## MgB6H5 (Imma)
HSE06 results
calculated minimum vertical gap between the valence and conduction bands: 3.96 eV

## In₂PtTe₅ (R3̄m)
r2SCAN+rVV10 results
ρ: 7.84 g/cm3
E_compound − E_competing phases: 47 meV atom⁻¹
cohesive energy: 3.37 eV atom⁻¹
DOS(EF): 0.24 per eV per atom

## MoNbZrN₅ (Cmc2₁)
r2SCAN results
heat of formation: -1.0 eV atom⁻¹

## Cu2GeO5 (C2/c)
r2SCAN results
atomic volume: 10 Å3/atom

## WTi₂Al₃La₄Ba₂O₁₈ (P3̄)
HSE06 results
maximum local moment m_max: 1.09 μ_B
saturation magnetic polarisation Js: 0.00 T
energy gain of the FM state over the most stable alternative spin configuration: -111 meV per magnetic atom

## La2RhSe (P63/mmc)
r2SCAN results
remark: the magnetic order is undecided
maximum local moment m_max: 0.04 μ_B
saturation magnetic polarisation Js: 0.03 T
magnitude of the spin polarisation of the Fermi-level density of states: 7 %
energy gain of the FM state over the most stable alternative spin configuration: 1 meV per magnetic atom

## Be₂SeS (I4̄2d)
r2SCAN results
bulk modulus K: 88 GPa

## KBaFe3O6 (P21)
r2SCAN+U results
modulus of rigidity: 28 GPa
Young's modulus: 74 GPa

## RuTlO₃ (P3̄1c)
r2SCAN results
maximum local moment m_max: 1.35 μ_B
saturation magnetic polarisation Js: 0.00 T
energy gain of the FM state over the most stable alternative spin configuration: -253 meV per magnetic atom

## OsTiBiO₆ (110) surface (Pna2₁)
r2SCAN results
VBM depth below vacuum: 4.5 eV

## Mo₄Fe₄MnMg₃O₁₆ (C2/m)
r2SCAN+U results
maximum local moment m_max: 4.05 μ_B
saturation magnetic polarisation Js: 0.00 T
energy gain of the FM state over the most stable alternative spin configuration: -249 meV per magnetic atom

## SnFe₄TaTiGe (P4/mmm)
r2SCAN results
atomic volume: 14 Å3/atom

## In₃RhNi₂ (Cmmm)
r2SCAN results
bulk modulus K: 122 GPa

## Sc₃O₄ (P3̄)
r2SCAN results
remark: the magnetic order is undecided
maximum local moment m_max: 0.63 μ_B
saturation magnetic polarisation Js: 0.04 T
magnitude of the spin polarisation of the Fermi-level density of states: 16 %

## Pt₂TaB (P3̄m1)
r2SCAN results
atomic volume: 13 Å3/atom

## Mg₂CaP₂ (011̄2) surface (P3̄m1)
r2SCAN results
specific surface energy: 0.9 J/m²